With r²SCAN, we obtain for orthorhombic YPdSi2 (Pnma, orthorhombic) a stiffness matrix element C11 of 194 GPa, a stiffness matrix element C12 of 97.2 GPa, a stiffness matrix element C13 of 73.9 GPa, a stiffness matrix element C22 of 209 GPa, a stiffness matrix element C23 of 79.2 GPa and a stiffness matrix element C33 of 198 GPa. With HSE, we obtain for monoclinic C5H4CaN2O5 (P21/c, monoclinic) a calculated lowest direct bandgap of 3.74 eV and a calculated E_gap with SO coupling of 3.73 eV. With r2SCAN+rVV10, we obtain for monoclinic RbBiBeS3 (P21/m, monoclinic) a m_h* along b of 0.88 m₀, a hole effective mass m_h* at 5° to the [101] axis of 1.4 m₀ and a hole effective mass m_h* at 7° to the [10−1] axis of 10 m₀. Calculations on triclinic C28H18N4O4S4 (P-1, triclinic) with r2SCAN+rVV10 yield an electron m* at 6° relative to the a axis of 1.6 m₀, an electron effective mass in a direction tilted 12 degrees from the c axis of 4.5 m₀ and an electron effective mass at 11° from the normal to the ac plane of 7.5 m₀. With r²SCAN, we obtain for tetragonal Sc2InGa (P4/mmm, tetragonal) a Ga 4s orbital occupancy per atom of 1.2, a centre of gravity of the occupied Ga 4s states with respect to the Fermi energy of -6.61 eV, a Ga 4p orbital occupancy per atom of 2.4 and a centre of gravity of the occupied Ga 4p states with respect to the Fermi energy of -2.54 eV. With r2SCAN+rVV10 shifted to the HSE06 gap, we obtain for C3H7N3O3S (P21/c) a refractive index in the long-wavelength limit of 1.61, an electronic contribution to the dielectric constant of 2.58, a n(589 nm) of 1.62, a long-wavelength refractive-index anisotropy of 0.102, a double refraction for 589 nm light of 0.106 and an Abbe number of 60. With r²SCAN, we obtain for hexagonal BaAlSn (P63/mmc, hexagonal) a R(450 nm) of 43 %, a R(550 nm) of 42 %, a R(633 nm) of 44 % and a R(650 nm) of 44 %. Calculations on Sr3Ni4Sn4 (I-43m) with r²SCAN yield a CIELAB lightness of 76, an a* value of 1, a CIE 1976 b* coordinate of 4 and a C* of 4.